1. perovskite SrTiO3, (111) film clamped to the lattice of SrMoO3, space group P1, pseudocubic axes a ≤ b ≤ c, single domain at 0 K and fixed strain: DFT (LDA) (remark: the same calculation in r2SCAN+rVV10 missed its lab check; functionals give different space groups; seems to include a switch that may be irreversible; the cell is polar, so this may be a frozen ferroelectric's response; r2SCAN+rVV10 missed a lab check of how strain shifts anatase's soft mode; omits the quantum motion that keeps real SrTiO3 non-polar) polarisation response to a 1 MV/cm field normal to the film, in the more polarisable sense 32.54 μC/cm², stored energy density at an out-of-plane field of 1 MV/cm in the softer direction 5.89 J/cm³